First-principles data

[MS2] chalcopyrite ZnSnP2 (I-42d), Ti substituting for Zn, 1 in 8: net spin magnetic moment per cell = 2 Bohr magnetons, maximum spin magnetic moment on a single atom = 1.352 Bohr magnetons
[HSE06] CrMo₂VO₆ (R3), niobium on the chromium site, substituted fraction x = 1/4 (remark: doubtful: the cells may be in different spin or electronic states, so their differences needn't come from the stated change): net spin magnetic moment per cell = 3 Bohr magnetons, maximum spin magnetic moment on a single atom = 2.396 Bohr magnetons
[r2SCAN] Y2Cu2Te (P-6m2), Mn substituting for Cu (site 2 of 2), 5.56% Mn (remark: doubtful): net spin magnetic moment per cell = 4.219 Bohr magnetons
[r2SCAN] Ta₂O₅ (Cmmm), tellurium on the tantalum site, 12.5% Te-doped (remark: doubtful): net spin magnetic moment per cell = 0.333 Bohr magnetons, maximum spin magnetic moment on a single atom = 0.055 Bohr magnetons